CdYAl (P63/mmc) by HSE06 → lowest optical phonon frequency at Γ (imaginary shown as negative) -160.7 cm⁻¹
CdZn3Hg2S5Se (Cm), +2.4% biaxial strain in the (001) plane by r2SCAN → lowest optical phonon frequency at Γ (imaginary shown as negative) 14.35 cm⁻¹